With r²SCAN, we obtain for a (100) slab of PtKGe2 (Cmcm) a surface energy of 0.46 J m⁻².
With r²SCAN, we obtain for Hf2SiAs3 (P-4m2) an atomic volume of 18.1 Å3/atom.